DFT results

Q: What does DFT-PBEsol give for a Ca_i center in hexagonal GeO2 (in the lowest form on its migration path) (remark: not checked against measurements)?
A: The relaxation volume (charge +2, Fermi level at the valence band top) is 20.0 Å³ and the relaxation volume (charge +2, Fermi level at the conduction band bottom) is 30.0 Å³.